orthorhombic FeGe2Mn [Pmm2, #25] by r2SCAN meta-GGA (remark: the magnetic order is undecided) -> magnetic moment 0.00 μB per atom